Simulation summary

Within PBE0, monoclinic NaLiAu$_{2}$F$_{8}$ (C2/m) (remark: doubtful: it includes the strain energy of another functional's geometry) is found to have an energy relative to the composition-weighted average of LiAuF$_{4}$ and NaAuF$_{4}$ in their C2/m forms of 5.185 meV atom⁻¹.